Task: estimate the transition-state theory on rev-vdW-DF2//r2SCAN+rVV10 result for the reaction [CHO2]* + HfCp(NMe2)3 → NMe2* + [CHO2]Hf(C5H5)(NMe2)2 (HfCp(NMe2)3 = (cyclopentadienyl)tris(dimethylamido)hafnium) at a full inhibitor layer of HCOOH (bound by HCOOH + OH* → CHO2* + H2O; 4.1 per nm²) on amorphous SiO2 with 4.1 OH per 100 Å² of surface (in-plane cell area 1.45 nm², pressure of the gas 10 Pa) (remark: not checked against measurements; one patch of a glass that a learned potential made; the slab has a lower form; with estimated vibrations).
Answer: Arrhenius Ea of the reaction from the adsorbed state at 250 °C 1.65 eV, base-10 logarithm of the unimolecular rate constant from the adsorbed state in s⁻¹ at 250 °C -6.5, log10 of the reverse rate constant in s⁻¹ at 250 °C 2.7 and base-10 logarithm of the reactive sticking coefficient, 250 °C -21.2